CuNb2PS2 in P63mc, element: Cu, temperature: 600, vacancies: 0
functional: PET-MAD corrected by r²SCAN, by classical dynamics
activation energy of copper self-diffusion in the defect-free crystal from molecular dynamics with a DFT-corrected interatomic potential: 0.26 eV